## RbTaN2 (R-3m)
SevenNet-0 (machine-learned potential) results
stiffness matrix element C44: 36.21 GPa
ν (Hill average): 0.309
longitudinal wave velocity of the polycrystalline aggregate: 5.190 km s⁻¹
S-wave velocity of the polycrystalline material: 2.728 km s⁻¹
elastic-constant Debye temperature TD: 368.7 K

## zircon-type titanium orthosilicate
PET-OMAD-S (machine-learned potential) results
stiffness matrix element C44: 106.5 GPa
highest Γ-point phonon frequency of the simulation cell: 1004 cm^-1
ν (Hill average): 0.304
longitudinal wave velocity of the polycrystalline aggregate: 9.549 km s⁻¹
S-wave velocity of the polycrystalline material: 5.067 km s⁻¹
elastic-constant Debye temperature TD: 791.2 K

## ScZnAsO (R-3m)
MACE-MPA-0 (machine-learned potential) results
stiffness matrix element C44: 46.83 GPa
ν (Hill average): 0.324
longitudinal wave velocity of the polycrystalline aggregate: 5.252 km s⁻¹
S-wave velocity of the polycrystalline material: 2.682 km s⁻¹
elastic-constant Debye temperature TD: 355.0 K

## SnBiTe3 (R-3)
PET-OMat-S+D3(BJ) (machine-learned potential) results
stiffness matrix element C44: 11.45 GPa
ν (Hill average): 0.240